Compound; Symmetry; Case; Functional; Remark; Surface energy [J/m2]; measured
GaZr4N4; R3m; (0001) surface; r2SCAN; -; 1.30; -
orthorhombic MgCu2SiTe4; Pmn21, #31; (110) surface; r2SCAN+rVV10; -; 0.36; -
cubic ordered Mg0.75Cd0.25S; P-43m, #215; (331) surface; r2SCAN; -; 0.79; -
MnCd5In; P1; (02-1) surface; r2SCAN; -; 0.46; -
monoclinic W6OsTiBa16O40; Cm, #8; (201) surface; r2SCAN; may be polar; 0.56; -
monoclinic Zn21S20; Cm, #8; (010) surface; r2SCAN; -; 0.48; -
15R-silicon carbide; R3m, #160; (11-20) surface; r2SCAN; -; 3.07; SiC (phase not stated): mean surface energy 2.8 J/m² (ceramic)
trigonal Al35P36H3; P3m1, #156; (11-20) surface; r2SCAN; -; 0.93; -